First-principles data

Formula  Case  Functional  Remark  Result
SnO2:F (P42/mnm, 2.08% of the O sublattice, [F] = 1.1×10²¹ cm⁻³)  neutral dopants arranged periodically, fixed undoped r2SCAN cell, without spin-orbit interaction  r²SCAN  not checked against measurements  dopant scattering strength for electrons 1.50 eV from the band edge at scattering vector 0.65 Å⁻¹, as rms matrix element times cell volume 36 eV Å³
Ga-site-doped GaN (P63mc, [Ge]/([Ge]+[Ga]) = 2.78%, N_Ge = 1.2×10²¹ cm⁻³)  neutral dopants arranged periodically, fixed undoped r2SCAN cell, without spin-orbit interaction  HSE06 on r2SCAN geometries  not checked against measurements  dopant scattering strength for electrons 1.21 eV from the band edge at scattering vector 0.61 Å⁻¹, as rms matrix element times cell volume 79 eV Å³